First-principles data

r2SCAN run on monoclinic ZrO2 [P21/c], Bi on Zr's site, in its lowest form at each charge (remark: not checked against measurements) finished: transition level above valence band (+1/-1) = 1.34 eV, pressure coefficient of the transition level's height above the valence band (+1/-1) = 30 meV/GPa, pressure coefficient of the transition level's depth below the conduction band (+1/-1) = -30 meV/GPa
HSE06 run on rhombohedral yttrium oxyfluoride, Ruᵢ defect (remark: a lower state may be missing; less sure for a partly filled d or f shell; the host's gap may be too narrow; this method missed its lab check) finished: transition level above valence band (0/-2) = 5.72 eV, transition level below conduction band (0/-2) = 0.91 eV
HSE06 run on 4H-silicon carbide, Taᵢ defect, overall spin moment 1 μB when the defect charge is +2, 0 μB when it is +1 finished: transition level above valence band (+2/+1) = 1.68 eV, transition level below conduction band (+2/+1) = 1.46 eV
DD-r2SCAN run on beta-silicon nitride [P6₃/m, #176], B_Si-V_N associate, global-minimum configuration found for each charge state (remark: not checked against measurements) finished: transition level above valence band (+2/0) = 1.65 eV, pressure coefficient of the transition level's height above the valence band (+2/0) = -25 meV/GPa, pressure coefficient of the transition level's depth below the conduction band (+2/0) = 39 meV/GPa
HSE06 run on 2H-WS2 [P63/mmc], interstitial Au (remark: a lower state may be missing; spin-orbit coupling matters here, and is left out; less sure for a partly filled d or f shell; a charge may not be stable; this method missed its lab check) finished: transition level above valence band (+1/0) = 1.33 eV, transition level below conduction band (+1/0) = 0.26 eV, transition level above valence band (0/-1) = 1.34 eV, transition level below conduction band (0/-1) = 0.25 eV
r2SCAN+rVV10 run on Cl adatom defect on a suspended 1T-SnSe₂ monolayer (remark: such values missed their lab check) finished: transition level above valence band (+1/-1) = 0.80 eV, transition level below conduction band (+1/-1) = 0.30 eV, transition level relative to the vacuum level (+1/-1) = -5.54 eV
DD-RSH-CAM run on CuAu-ordered GaAlAs₂ [P-4m2, #115], Siᵢ defect, chemically ordered alloy (remark: a lower state may be missing; this method missed its lab check) finished: transition level above valence band (+2/0) = 1.01 eV, transition level below conduction band (+2/0) = 1.02 eV
HISS run on α-quartz silica, Be_Si defect, overall spin moment 1 μB when the defect charge is -1, 0 μB when it is -2 (remark: this method missed its lab check) finished: transition level above valence band (-1/-2) = 4.01 eV, transition level below conduction band (-1/-2) = 4.97 eV
r2SCAN with HSE06 band edges run on α-calcium fluoride, B_Ca defect (remark: the host's gap may be too narrow; this method missed its lab check) finished: transition level above valence band (+1/-1) = 7.14 eV, transition level below conduction band (+1/-1) = 2.30 eV, transition level above valence band (-1/-2) = 8.31 eV, transition level below conduction band (-1/-2) = 1.13 eV
DD-RSH-CAM run on ScAl₇N₈ [Cm, #8], Clᵢ defect, chemically ordered alloy (remark: a lower state may be missing; not converged with the cell's size; a charge may not be stable; the carriers may be the host's own; the guest may have taken a host atom's site; this method missed its lab check) finished: transition level above valence band (+4/+3) = 0.19 eV, transition level below conduction band (+4/+3) = 5.82 eV
PBEsol on r2SCAN geometries run on an extra Bi atom in amorphous SiO2, mean over cells' lowest sites (remark: not checked against measurements; a learned potential made the glass) finished: transition level above valence band (+3/+2) = 0.50 eV, transition level above valence band (+2/+1) = 1.59 eV, transition level above valence band (+1/0) = 2.88 eV, transition level above valence band (0/-1) = 4.58 eV
DD-r2SCAN run on cubic indium(III) oxide, V_O defect, overall spin moment 0 μB when the defect charge is +2, 1 μB when it is +1 finished: transition level above valence band (+2/+1) = 3.05 eV, transition level below conduction band (+2/+1) = 0.47 eV
HSE06 run on HZO [Cmmm, #65], La_Hf defect (remark: less sure for a partly filled d or f shell; a lower state may be missing; a charge may not be stable; the carriers may be the host's own; the host's gap may be too narrow; not checked against measurements) finished: transition level above valence band (+1/0) = 0.39 eV, transition level below conduction band (+1/0) = 4.92 eV
r2SCAN with HSE06 band edges run on alpha-Ga2O3 [R-3c], interstitial C (remark: a lower state may be missing; a charge may not be stable; an unsure finite-size correction; the host's gap may be too narrow) finished: transition level above valence band (+4/+2) = 3.12 eV, transition level below conduction band (+4/+2) = 1.52 eV
HSE06 run on P_S point defect in unsupported puckered 2D GeS (remark: such values missed their lab check) finished: transition level above valence band (+1/0) = 0.32 eV, transition level below conduction band (+1/0) = 2.14 eV, transition level relative to the vacuum level (+1/0) = -5.27 eV, transition level above valence band (0/-1) = 1.06 eV, transition level below conduction band (0/-1) = 1.40 eV, transition level relative to the vacuum level (0/-1) = -4.53 eV
r2SCAN+rVV10 run on isolated K adatom on an unsupported GaS monolayer (remark: a carrier spreads over the cell; such values missed their lab check) finished: transition level above valence band (+1/0) = 2.41 eV, transition level below conduction band (+1/0) = 0.40 eV, transition level relative to the vacuum level (+1/0) = -4.09 eV, transition level above valence band (0/-1) = 2.71 eV, transition level below conduction band (0/-1) = 0.09 eV, transition level relative to the vacuum level (0/-1) = -3.78 eV
HISS run on wurtzite gallium nitride, In_Ga-V_N associate, overall spin moment 1 μB when the defect charge is +2, 0 μB when it is +1 (remark: this method missed its lab check) finished: transition level above valence band (+2/+1) = 0.49 eV, transition level below conduction band (+2/+1) = 3.57 eV
r2SCAN run on HfO2 [Pca21], Sr on Hf's site, in its lowest form at each charge (remark: not checked against measurements) finished: transition level above valence band (0/-2) = 0.36 eV, pressure coefficient of the transition level's height above the valence band (0/-2) = 1 meV/GPa, pressure coefficient of the transition level's depth below the conduction band (0/-2) = 10 meV/GPa
r2SCAN with HSE06 band edges + a polaron self-interaction correction run on alpha-aluminum oxide [R-3c, #167], La_Al defect (remark: less sure for a partly filled d or f shell; the host's gap may be too narrow) finished: transition level above valence band (+1/0) = 1.50 eV, transition level below conduction band (+1/0) = 6.61 eV
r2SCAN with HSE06 band edges run on YAl₃N₄ [Cm, #8], Bᵢ defect, chemically ordered alloy (remark: a lower state may be missing; the guest may have taken a host atom's site; an unsure finite-size correction; the host's gap may be too narrow) finished: transition level above valence band (+3/+1) = 2.49 eV, transition level below conduction band (+3/+1) = 1.22 eV
HISS run on IGZO [P2/m, #10], Hᵢ-Oᵢ associate, ordered-cation model, N↑ − N↓ equivalent to 1 μB at q = +2 and 0 μB at q = +1, q = +1 not in its lowest-energy configuration but a metastable one (remark: the pair isn't bound at some charges; this method missed its lab check) finished: transition level above valence band (+2/+1) = 0.99 eV, transition level below conduction band (+2/+1) = 3.05 eV
rev-vdW-DF2 run on Ni adatom defect on a suspended 1T-PtS₂ monolayer (remark: the same atoms are lower as another defect; such values missed their lab check) finished: transition level above valence band (+1/0) = 0.29 eV, transition level below conduction band (+1/0) = 1.47 eV, transition level relative to the vacuum level (+1/0) = -6.27 eV, transition level above valence band (0/-1) = 1.91 eV, transition level below conduction band (0/-1) = -0.15 eV, transition level relative to the vacuum level (0/-1) = -4.65 eV
HISS run on c-silicon, Ag_Si defect, overall spin moment 1 μB when the defect charge is 0, 2 μB when it is -1 (remark: the spin is unsure; this method missed its lab check) finished: transition level above valence band (0/-1) = 0.84 eV, transition level below conduction band (0/-1) = 0.58 eV; vs expt.: Si (Fd-3m): defect level above the valence band 0.34 eV (for Ag, 300 K, acceptor), defect level below the conduction band 0.54 eV (single crystal, for Ag, acceptor)
r2SCAN+rVV10 with HSE06 band edges run on arsenic selenide [C2/m, #12], Na_As defect, Wyckoff position 4i, 3-fold coordinated by Se, average bond length 2.47 Å (remark: this method missed its lab check) finished: transition level above valence band (0/-2) = 0.21 eV, transition level below conduction band (0/-2) = 0.85 eV